Computed values

With DFT-PBEsol, we obtain for an ordered alloy formed by replacing 1 out of every 8 Ti atoms with Ta in titanium nitride (TiN) (Fm-3m, No. 225) (neutral Ti7TaN8 cell of symmetry Fm-3m, in tension along [100], other stresses relaxed) (remark: not checked against measurements; earlier instabilities weren't tested; the pure host has one before its peak; too small to tell from the k-mesh's error) an ideal tensile strength change (σ_alloy − σ_host)/σ_host of -0.8 %.